Calculated properties

| Formula | Space group | System | Functional | Remark | Result |
|---|---|---|---|---|---|
| ScNi2P2 | P-3m1 | Nb substituting for Sc, 1 in 6 | DFT-HSE06 | - | average DOS within approximately ±0.4 eV of the Fermi level 0.517 states/eV per atom |
| NiFe3 | I4/mmm, No. 139 | Au on the Fe site (Au_Fe) (site 1 of 2), 1/27 substitution | SOGGA | - | average DOS within approximately ±0.4 eV of the Fermi level 1.197 states/eV per atom; spin polarization near the Fermi level -21.96 %; net spin magnetization integrated over the cell 69.41 Bohr magnetons; largest local magnetic moment (spin contribution) 2.496 Bohr magnetons |
| B2 CuPd | - | As on the Pd site (As_Pd), 1/16 substitution | WC | doubtful | average DOS within approximately ±0.4 eV of the Fermi level 0.721 states/eV per atom |
| La2SrP | Cm, No. 8 | neutral Sr vacancy defect (v_Sr), supercell size: 36 atoms | SCAN+rVV10 | - | average DOS within approximately ±0.4 eV of the Fermi level 1.220 states/eV per atom |
| AlB2-type scandium diboride | - | Mo on the Sc site (Mo_Sc), 1/18 substitution | DFT-PBEsol | - | average DOS within approximately ±0.4 eV of the Fermi level 0.270 states/eV per atom |
| Cu3Ag3RuCo | P2/m, No. 10 | - | DFT-r2SCAN | - | average DOS within approximately ±0.4 eV of the Fermi level 0.494 states/eV per atom; spin polarization near the Fermi level -15.32 %; largest local magnetic moment (spin contribution) 2.046 Bohr magnetons |
| Ti5C3P2 | R-3m, No. 166 | neutral C vacancy defect (v_C) (site 1 of 2), supercell size: 40 atoms | HSE12 | - | average DOS within approximately ±0.4 eV of the Fermi level 0.284 states/eV per atom |
| AlPt4Mg2Si3 | P-4m2, No. 115 | neutral Al antisite on the Mg site (Al_Mg), supercell size: 40 atoms | DFT (LDA) | - | average DOS within approximately ±0.4 eV of the Fermi level 0.406 states/eV per atom |